First-principles data

## orthorhombic copper germanium selenide
r2SCAN+rVV10 results
modulus of rigidity (G): 29 GPa
Young's modulus (Y): 76 GPa

## Ti3SnO8 (P2)
r2SCAN+rVV10 results
modulus of rigidity (G): 93 GPa
Young's modulus (Y): 246 GPa